scalar-relativistic r2SCAN predicts that an isolated neutral F–Mo atom pair (lowest unrestricted SCF solution located) has a N↑ − N↓ at 0.2 Å separation of 1, a N↑ − N↓ at 0.25 Å separation of 1, a N↑ − N↓ at 0.3 Å separation of 1, a N↑ − N↓ at 0.35 Å separation of 1, a N↑ − N↓ at 0.4 Å separation of 1 and a N↑ − N↓ at 0.45 Å separation of 1. HSE06-D3(BJ)//r2SCAN+rVV10 with a CCSD(T) cluster correction predicts that the etch step (*Ge)3GeH + HF(g) → (*Ge)3GeF + H2(g) (HF replacing H) on hydrogen-terminated germanium (111) with one Ge-H bond per top-layer atom (1.25 nm² surface cell) (remark: not checked against measurements) has a pre-reaction adsorption energy (negative = favorable) of -0.09 eV, an E_rxn (non-interacting products minus non-interacting reactants) of -0.24 eV, a final-state energy relative to the separated reactants (products still adsorbed) of -0.30 eV and a desorption energy of the gas-phase product of 0.06 eV. a collision-limit estimate on r2SCAN-D4//PBE0-D3(BJ) predicts that the gas-phase reaction Mg(iBu)Cl → MgCl + iBu (remark: not checked against measurements) has a log10 of an upper bound on the high-pressure rate constant in s⁻¹ at 200 °C of -6.0, a log10 of an upper bound on the high-pressure rate constant in s⁻¹ at 300 °C of -1.6 and a log10 of an upper bound on the high-pressure rate constant in s⁻¹ at 400 °C of 1.4. transition-state theory on rev-vdW-DF2//r2SCAN+rVV10 predicts that the reaction EtSH → SEt* + H* (by S-H scission; EtSH = ethanethiol) on bare Cu(111) (0.88 nm² cell, gas at 10 Pa) (remark: this method missed its lab check on sticking probabilities; assumes that the H is carried off) has a lg(r_net / s⁻¹) per site, competing pathways excluded, T = 150 °C of 4.3, a lg(r_net / s⁻¹) per site, competing pathways excluded, T = 250 °C of 3.9, a lg(r_net / s⁻¹) per site, competing pathways excluded, T = 350 °C of 3.5 and a lg(r_net / s⁻¹) per site, competing pathways excluded, T = 450 °C of 3.2. r²SCAN predicts that interstitial Co in amorphous Si₂N₂O (total cell charge -1, mean over cells of the lowest-energy site) (remark: a learned potential made the glass; the guest binds to a flaw of the glass in some cells) has an atoms-in-molecules (AIM) charge on Co of 0.00 e and a total magnetic moment of 1.3 μ_B. LAK on r2SCAN geometries gives an O atom (bonded to 4 In at 2.10 to 2.24 Å) in amorphous oxide with a metal composition of In:Ga:Zn = 4:1:1 (non-defective cell, melt-quench realization 2) (remark: such values missed their lab check; a learned potential made the glass) an electric quadrupole coupling constant C_Q of the O-17 nucleus of -1.81 MHz. DD-RSH-CAM gives the point defect B_Hf in HZO (P1̄, No. 2) (ordered alloy) (remark: this method missed its lab check on levels) an emission linewidth at room temperature for electron capture by the 0 charge state of 0.79 eV. r2SCAN on r2SCAN+rVV10 geometries predicts that a Cl atom (in Cl3Si; bonded to Si; one of 3 alike) of the adsorbed product of the step O-H* + Si(nPr)Cl3 → O-SiCl3* + C3H8 on non-crystalline SiO₂ carrying 4.1 OH per nm² of surface (coverage = 0.69/nm2) (remark: one small patch, and a learned potential made the glass; the surface is metastable, as it has a lower form; the product may have lower forms) has an initial-state Bader charge of Cl (no core hole) of -0.73 e, an atoms-in-molecules (AIM) charge on Cl with the core vacancy present and its charge counted of 0.06 e, an extra electrons in the adsorbate's Bader volumes with the core hole relative to the ground state (overestimate of charge transfer) of 0.09 and a spread of the Cl 2p3/2 initial-state shifts across like atoms (highest minus lowest) of 0.25 eV. HSE gives the point defect Pt_Ga in gallium arsenide a nearest-neighbour distance dNN of Pt (neighbour: As), charge +1 of 2.38 Å, a displacement of Pt from the lattice site in charge state +1 of 0.20 Å, a nearest-neighbour distance dNN of Pt (neighbour: As), charge 0 of 2.40 Å, a displacement of Pt from the lattice site in charge state 0 of 0.15 Å, a nearest-neighbour distance dNN of Pt (neighbour: As), charge -1 of 2.38 Å and a displacement of Pt from the lattice site in charge state -1 of 0.06 Å. HSE06-D3(BJ)//r2SCAN+rVV10 gives the etch step (*Ge)(*Si)SiCl2 + Cl(g) → (*Si)SiCl3 + *Ge• (Cl• breaking the Si-Ge back bond, from the Si side; once the site has reacted with 1 Cl2) on Si0.5Ge0.5(100)-(2×1), with one Cl on each dimer atom (1.22 nm² cell) (remark: this method missed its lab check on barriers; includes the strain of a crowded layer; its electronic state is in doubt; one random arrangement of the alloy; semilocal DFT tends to lower or remove radicals' barriers; the saddle covers only a later part of the step) a transition-state energy relative to the initial state of the path of -0.06 eV and a largest cumulative energy rise between any state and a later one on the reaction pathway of 0.00 eV. GGA-PBEsol predicts that C-doped Σ3 (112)[11̄0] symmetric tilt grain boundary of fcc Rh (areal solute density 1/0.71 nm⁻²) (remark: the same calculation in r2SCAN missed its lab check) has a solute trapping energy at the most stable trap site relative to an interstitial site in bulk Rh, negative if trapped of -0.55 eV. r2SCAN+rVV10 predicts that monoclinic (P21/c) Hf₀.₅Zr₀.₅O₂ with La on 3.12% and Gd on 3.12% of cation sites and compensating vacancies on 1.56% of O sites (σ = 0, single SQS configuration, Hf₁₅Zr₁₅LaGdO₆₃) (remark: not checked against measurements) has a ⟨ε∞⟩ of 4.70.